First-principles data

Task: estimate the Meep, on r2SCAN result for cubic Al1 Fe2 Mo1 in Fm-3m, #225.
Answer: wire-grid extinction ratio at 365 nm 36.8 dB and wire-grid transmittance at 365 nm 68 %

Q: What does Meep, on r2SCAN with the gap of HSE06 give for monoclinic Ba2 Ir3 O8 in C2/m, #12?
A: The wire-grid extinction ratio at 365 nm is 1.2 dB and the wire-grid transmittance at 365 nm is 91 %.

Q: What does Meep, on r2SCAN with the gap of HSE06 give for monoclinic Ba1 O6 in C2/c, #15?
A: The wire-grid extinction ratio at 365 nm is 0.0 dB and the wire-grid transmittance at 365 nm is 97 %.

Task: estimate the Meep, on r2SCAN with the gap of HSE06 result for rhombohedral barium chromate(V) in R-3m, #166.
Answer: wire-grid extinction ratio at 365 nm 0.1 dB and wire-grid transmittance at 365 nm 96 %

Q: What does Meep, on r2SCAN give for Li2CdGe in Fm-3m?
A: The wire-grid extinction ratio at 365 nm is 25.1 dB and the wire-grid transmittance at 365 nm is 77 %.

Q: What does Meep, on r2SCAN give for trigonal Al6 B1 Ta10 in P-31m, #162?
A: The wire-grid extinction ratio at 365 nm is 29.1 dB and the wire-grid transmittance at 365 nm is 66 %.

Task: estimate the Meep, on r2SCAN result for orthorhombic Pm6 S4 Zn1 in Cmcm, #63.
Answer: wire-grid extinction ratio at 365 nm 11.7 dB and wire-grid transmittance at 365 nm 59 %

Task: estimate the Meep, on r2SCAN result for YMn2Pd9 in P4/mmm.
Answer: wire-grid extinction ratio at 365 nm 27.5 dB and wire-grid transmittance at 365 nm 67 %

Task: estimate the Meep, on r2SCAN+rVV10 result for cubic Sc4 Si1 Te3 in Pm-3m, #221.
Answer: wire-grid extinction ratio at 365 nm 20.5 dB and wire-grid transmittance at 365 nm 67 %

Q: What does Meep, on r2SCAN give for orthorhombic B4 Ru1 Sc1 in Cmmm, #65?
A: The wire-grid extinction ratio at 365 nm is 32.5 dB and the wire-grid transmittance at 365 nm is 65 %.

Task: estimate the Meep, on r2SCAN result for Cu3GeS4 in I-42m.
Answer: wire-grid extinction ratio at 365 nm 9.7 dB and wire-grid transmittance at 365 nm 79 %

Task: estimate the Meep, on r2SCAN result for monoclinic Hf1 N6 Ta3 in P21/m, #11.
Answer: wire-grid extinction ratio at 365 nm 21.0 dB and wire-grid transmittance at 365 nm 70 %

Q: What does Meep, on r2SCAN+rVV10 give for rhombohedral Pb1 S2 Ti1 in R-3m, #166?
A: The wire-grid extinction ratio at 365 nm is 16.0 dB and the wire-grid transmittance at 365 nm is 66 %.

Q: What does Meep, on r2SCAN+rVV10 give for rock-salt ZrSe in Fm-3m?
A: The wire-grid extinction ratio at 365 nm is 5.0 dB and the wire-grid transmittance at 365 nm is 44 %.

Task: estimate the Meep, on r2SCAN result for tetragonal La1 Mn2 P2 in I4/mmm, #139.
Answer: wire-grid extinction ratio at 365 nm 26.8 dB and wire-grid transmittance at 365 nm 65 %

Q: What does Meep, on r2SCAN give for hexagonal Hf3 N4 Zr1 in P63/mmc, #194?
A: The wire-grid extinction ratio at 365 nm is 5.5 dB and the wire-grid transmittance at 365 nm is 48 %.

Q: What does Meep, on r2SCAN give for La2ZnSb4 in P-4m2?
A: The wire-grid extinction ratio at 365 nm is 34.7 dB and the wire-grid transmittance at 365 nm is 65 %.

Task: estimate the Meep, on r2SCAN result for tetragonal Al2 Ru1 in I4/mmm, #139.
Answer: wire-grid extinction ratio at 365 nm 53.5 dB and wire-grid transmittance at 365 nm 57 %

Q: What does Meep, on r2SCAN give for ErNi2Si2 in I4/mmm?
A: The wire-grid extinction ratio at 365 nm is 23.4 dB and the wire-grid transmittance at 365 nm is 66 %.

Task: estimate the Meep, on r2SCAN result for orthorhombic Ag3 Pd4 in Immm, #71.
Answer: wire-grid extinction ratio at 365 nm 22.4 dB and wire-grid transmittance at 365 nm 65 %

Task: estimate the Meep, on r2SCAN result for orthorhombic B1 Fe2 Ni1 in Pnma, #62.
Answer: wire-grid extinction ratio at 365 nm 27.4 dB and wire-grid transmittance at 365 nm 66 %

Task: estimate the Meep, on r2SCAN result for hexagonal Al1 Gd1 Ni1 in P-62m, #189.
Answer: wire-grid extinction ratio at 365 nm 27.4 dB and wire-grid transmittance at 365 nm 66 %

Q: What does Meep, on r2SCAN give for Ac2HgO2 in I4/mmm?
A: The wire-grid extinction ratio at 365 nm is 2.6 dB and the wire-grid transmittance at 365 nm is 85 %.

Q: What does Meep, on r2SCAN+rVV10 with the gap of G₀W₀@r2SCAN give for cubic Ga1 In3 Sb4 in P-43m, #215 (gap: G0W0, wavelength: 365, period: 100, width: 30, height: 150)?
A: The wire-grid extinction ratio at 365 nm is 42.0 dB and the wire-grid transmittance at 365 nm is 58 %.